mono-H-terminated Si(111), one H per top-layer Si, etch step (*Si)SiCl3 + HF(g) + H2O(g) → *SiH + H2O(g) + SiCl3F(g) (HF breaking the last Si-Si back bond, with H2O as the proton's relay), 1.15 nm² surface cell; r²SCAN+rVV10 (remark: the saddle covers only a later part of the step); lower-bound estimate of the imaginary harmonic frequency at the transition state: 141 cm⁻¹
α-cristobalite SiO2(101) with 4.9 single silanols per nm², reaction O-Hf(NEt2)3* + H2O → O-Hf(NEt2)2(OH)* + HNEt2 (co-reactant's ligand exchange; following O-H* + Hf(NEt2)4 → O-Hf(NEt2)3* + HNEt2; the grafted Hf is bonded to one O and one OH of the surface), 1.63 nm² cell; r²SCAN+rVV10; lower-bound estimate of the transition structure's imaginary frequency: 27 cm⁻¹